Calculated properties

We ran r2SCAN+rVV10//rev-vdW-DF2 on the reaction HCOOH* → HCOO* + H* on Rh(111) precovered with 1.9 (EtCp) per nm² (1.57 nm² cell) (remark: the same calculation in rev-vdW-DF2 missed its lab check on clean surfaces' barriers; any barrier to entering the layer is left out; the slab's lower magnetic state isn't used) and found that its energy of the transition state relative to the gas-phase reactant is -0.69 eV.

We ran optB88-vdW//rev-vdW-DF2 on the reaction Ir(EtCp)(chd)* → Ir(cyclo[CH2CHCHCHCHCH])(EtCp)* + H* on Ir(211) precovered with 7.7 NH per nm² (1.82 nm² cell, chd: 1,3-cyclohexadiene) (remark: the same calculation in rev-vdW-DF2 missed its lab check on clean surfaces' barriers) and found that its energy of the transition state relative to the gas-phase reactant is -1.04 eV.

When the surface reaction RuCl4* → RuCl3* + Cl* on the (110) face of CsCl-type RuSi with mixed Ru–Si termination and 4.1 preadsorbed N(CH3)2 per nm² (A = 0.97 nm²) is calculated with rev-vdW-DF2 (remark: this method missed its lab check on clean surfaces' barriers; the saddle has no imaginary mode on a rigid slab; the surface itself rearranges; the layer rearranges into a higher form than its reference, and a lower one may exist; any barrier to entering the layer is left out), the energy of the transition state relative to the gas-phase reactant is -1.18 eV.

We ran RPBE//rev-vdW-DF2 on the reaction Ru(CH2CHCHCH2)(PhEt)* → Ru(cyclo[C(CH2CH2)CHCHCHCHCH])(CH2CHCHCH2)* + H* on Ru(10-15) precovered with 5.9 NH per nm² (1.69 nm² cell, PhEt: ethylbenzene) (remark: the barrier may be far too high, as the path may not begin at the reactant's lowest pose; the layer rearranges into a higher form than its reference, and a lower one may exist; the search may have missed a lower arrangement of the layer) and found that its energy of the transition state relative to the gas-phase reactant is 1.80 eV.

When SiH2I2(ads) → SiHI2(ads) + H(ads) on TiSi2(111) (C54 phase, Si termination, I precoverage 5.9 nm⁻²) (A = 1.36 nm²) is calculated with RPBE//rev-vdW-DF2 (remark: the layer has a lower arrangement that the search missed; the surface itself rearranges; only an estimate, as no saddle converged), the energy of the transition state relative to the gas-phase reactant is 2.37 eV.

When the dissociation of adsorbed HCOOH into adsorbed COOH and H on N(CH3)2-precovered Mo(321) (3.6 N(CH3)2 per nm²) (A = 1.11 nm²) is calculated with rev-vdW-DF2 (remark: this method missed its lab check on clean surfaces' barriers; any barrier to entering the layer is left out), the energy of the transition state relative to the gas-phase reactant is -1.30 eV.

When the dissociation of SiF4* into SiF3* and F* on the Si-terminated (112) surface of tetragonal WSi2 precovered with 14.5 Si/nm² (A = 1.24 nm²) is calculated with optB88-vdW//rev-vdW-DF2 (remark: the same calculation in rev-vdW-DF2 missed its lab check on clean surfaces' barriers; the barrier may be far too high, as the path may not begin at the reactant's lowest pose; the search may have missed a lower arrangement of the layer; DFT didn't follow the whole path), the energy of the transition state relative to the gas-phase reactant is 0.34 eV and the energy of the transition state less that on the clean surface, both relative to the gas is -0.27 eV.

When the reaction Ru(acac)3* → Ru(CH3C(O)CC(CH3)O)(acac)2* + H* on Al-terminated RuAl(100) precovered with 11.2 H per nm² (1.61 nm² cell, acac: acetylacetonate) is calculated with optB88-vdW//rev-vdW-DF2 (remark: the same calculation in rev-vdW-DF2 missed its lab check on clean surfaces' barriers; the barrier may be far too high, as the path may not begin at the reactant's lowest pose; any barrier to entering the layer is left out), the energy of the transition state relative to the gas-phase reactant is -2.92 eV.

When the dissociation of adsorbed Al(CH3)2Cl into adsorbed Al(CH3)2 and Cl on CO-precovered Al/Co-terminated CoAl(110) (6.6 CO/nm²) (A = 0.91 nm²) is calculated with optB88-vdW//rev-vdW-DF2 (remark: the same calculation in rev-vdW-DF2 missed its lab check on clean surfaces' barriers; any barrier to entering the layer is left out), the energy of the transition state relative to the gas-phase reactant is -0.48 eV.

We ran RPBE//rev-vdW-DF2 on the elementary step SiCl3OH* + * → SiCl2OH* + Cl* on Mo5Si3(110) with Si termination and found that its energy of the transition state relative to the gas-phase reactant is 1.01 eV.

When the reaction Al(C2H5)2(Cp)* → Al(C2H5)(Cp)* + C2H5* on Al/Cu-terminated η2-CuAl(001) (axes b < c < a) is calculated with optB88-vdW//rev-vdW-DF2 (remark: the same calculation in rev-vdW-DF2 missed its lab check), the energy of the transition state relative to the gas-phase reactant is -1.50 eV.

When the dissociation of adsorbed Si2H6 into adsorbed SiH3SiH2 and adsorbed H on the Si-terminated (011) surface of PtSi (b < a < c setting) precovered with 5.1 F per nm² (A = 1.58 nm²) is calculated with RPBE//rev-vdW-DF2 (remark: any barrier to entering the layer is left out), the energy of the transition state relative to the gas-phase reactant is 0.94 eV.

We ran r2SCAN+rVV10//rev-vdW-DF2 on the reaction RhCl(CO)2* → Rh(CO)2* + Cl* on Si-terminated MnP-type RhSi(011) (axes b < a < c) precovered with 7.6 Cl per nm² (A = 1.58 nm²) (remark: the same calculation in rev-vdW-DF2 missed its lab check on clean surfaces' barriers; the layer rearranges into a higher form than its reference, and a lower one may exist; any barrier to entering the layer is left out) and found that its energy of the transition state relative to the gas-phase reactant is -2.19 eV.

When the reaction SiH2I2* → SiH2I* + I* on Co/Si-terminated CoSi(100) precovered with 5.1 I per nm² (A = 1.17 nm²) is calculated with RPBE//rev-vdW-DF2 (remark: the layer rearranges into a higher form than its reference, and a lower one may exist; the search may have missed a lower arrangement of the layer; any barrier to entering the layer is left out; only an estimate, as no saddle converged), the energy of the transition state relative to the gas-phase reactant is 2.89 eV.

We ran optB88-vdW//rev-vdW-DF2 on the reaction Al(CH3)2Cl* → Al(CH3)2* + Cl* on Al-terminated Al3Ti(110) precovered with 10.0 Cl per nm² (1.4 nm² cell) (remark: the same calculation in rev-vdW-DF2 missed its lab check on clean surfaces' barriers; the surface itself rearranges; counts from the reactant's rearranged layer; may include a further rebuilding of the surface) and found that its energy of the transition state relative to the gas-phase reactant is 2.54 eV.

We ran optB88-vdW//rev-vdW-DF2 on the reaction Ni(CH2CHCH2)(Cp)* → Ni(CH2CHCH)(Cp)* + H* on Al/Ni-terminated NiAl(110) precovered with 22.4 Ni per nm² (A = 0.94 nm²) (remark: the same calculation in rev-vdW-DF2 missed its lab check on clean surfaces' barriers; the surface itself rearranges; the layer rearranges into a higher form than its reference, and a lower one may exist; only an estimate, as no saddle converged) and found that its energy of the transition state relative to the gas-phase reactant is -2.64 eV.